Ti3Zn5 (No. 65) | r²SCAN | theoretical band gap E_g: 0.00 eV
Ba3LaAu2Ga6 (No. 191) | r²SCAN | resistivity × MFP, worst axis: 22.9 ×10⁻¹⁶ Ω m²
La10Sn3P3 (No. 189) | r²SCAN | electronic DOS at the Fermi energy: 0.78 per eV per atom
Sr2CoWO6 (P-1) | r2SCAN+U | electron occupation of the 3d subshell per cobalt atom: 7.2 | centre of gravity of the occupied Co 3d states with respect to the top of the valence band: -2.53 eV | electron occupation of the 5d subshell per tungsten atom: 3.0 | centre of gravity of the occupied W 5d states with respect to the top of the valence band: -4.98 eV | electron occupation of the 2p subshell per oxygen atom: 5.1 | centre of gravity of the occupied O 2p states with respect to the top of the valence band: -2.99 eV